Computed values

According to PET-OMAD-S (machine-learned potential), InAlAsSb [R3m] (remark: without LO-TO splitting) has a highest-frequency Γ mode without LO–TO splitting of 339 cm^-1. According to PET-OMAD-S (machine-learned potential), Zn5S2SeTe2 [I-4m2] has an average volume per atom of 23 Å³ per atom. According to mBJ, Zn4CdMgO6 [Cm] has a me* of 0.35 m_0. At the revPBE level, NiMgTe2 [P-4m2] shows an E_f of -0.2 eV atom⁻¹. According to PW91, NbHfSrPbO6 [F-43m] (-1.5% biaxial strain parallel to (001)) has a N(E) within ~0.2 eV of EF of 0.319 states/eV per atom. At the r2SCAN meta-GGA level, SnCSi2O8 [C2] shows a calculated bandgap energy of 3.8 eV. At the MACE-MPA-0 (machine-learned potential) level, PtFeSe2 [P-3m1] shows an average volume per atom of 17 Å³ per atom. According to r2SCAN meta-GGA, Ti5Ge3 [P63/mcm] ([1-100] axis strained uniaxially by -3%) has a N(E) within ~0.4 eV of EF of 0.650 states/eV per atom. At the HSE06@PBE level, NbTaMgO6 [P42nm] (+1.5% biaxial strain parallel to (001)) shows a calculated bandgap energy of 4.4 eV. At the revPBE level, Al2PbTe4 [I422] shows a directional harmonic mean hole mass ⟨1/mh*⟩⁻¹ of 0.588 m_0. According to MACE-MPA-0 (machine-learned potential), AlGaNP [P3m1] (remark: without LO-TO splitting) has a highest-frequency Γ mode without LO–TO splitting of 654 cm^-1. According to DFT (PBEsol), MnNi [Amm2] (+2% uniaxial strain along [010]) (remark: doubtful: the average over energy may be far from the value at the Fermi level itself, and can even change the other way) has a N(E) within ~0.4 eV of EF of 1.253 states/eV per atom.